Task: estimate the HSE06 result for the point defect Al(N) in 2H-AlN (charge -1, spin 1/2, about Cs symmetry, nucleus: Al with 4 N at 1.86 to 1.90 Å, 4.84 Å from the atom with the most spin, mean of 2 alike) (remark: rough, as it's sensitive to the k-mesh; the isotropic part lacks core polarization).
Answer: isotropic component of the aluminum-27 hyperfine interaction 10.6 MHz and ²⁷Al anisotropic hyperfine constant b (A∥ = a + 2b) 1.72 MHz

Q: What does PBEsol on HSE06 geometries give for C on Al's site next to a vacancy of O in alpha-Al2O3 (space group R-3c) (charge 0, spin 1/2, about C1 symmetry, nucleus: Al with 6 O at 1.81 to 2.03 Å, 2.4 Å from the atom with the most spin) (remark: this charge is never the stable one; the isotropic part lacks core polarization)?
A: The isotropic component of the aluminum-27 hyperfine interaction is 23.8 MHz and the ²⁷Al anisotropic hyperfine constant b (A∥ = a + 2b) is 1.24 MHz.